Calculated properties

Formula	Symmetry	System	Theory	Remark	Result
SnHf₂S₄Se₂	#156	point defect As_S (site 4 of 4), 1 in 16	r2SCAN+D3(BJ)	doubtful: the moment doesn't fit the electron count, so bands are partly filled on this k-mesh	net μ_spin per cell 0.750 Bohr magnetons; maximum site-projected spin moment 0.240 Bohr magnetons
(110) Pb₄MgSe₅ surface	#12	12.0 Å film	rev-vdW-DF2	-	valence band maximum below the vacuum level 4.90 eV
Ni₃CoGeSi₃	#25	point defect Au_Ni (10-fold site), 1 in 12	r2SCAN+rVV10	-	substitution energy E_sub 1.75 eV
As₂Se₅	#43	point defect Sb_Se (next to 1 As and 1 Se), 1 in 20	DFT-LDA	doubtful	net μ_spin per cell 1 Bohr magnetons; maximum site-projected spin moment 0.655 Bohr magnetons